| Crystal | Case | Method | Remark | Isotropic ²⁹Si hyperfine parameter A_iso [MHz] | A_dip(²⁹Si) (A∥ = A_iso + 2A_dip) [MHz] |
|---|---|---|---|---|---|
| Si-I | nearest-neighbor Fe(i)–Zn(Si) pair, charge 0, spin 2, about Cs symmetry, nucleus: Si with 4 Si at 2.34 to 2.41 Å and 1 Fe at 2.48 Å, 2.48 Å from the atom with the most spin, mean of 2 alike | r2SCAN on HSE06 geometries | the isotropic part lacks core polarization | 0.88 | 1.16 |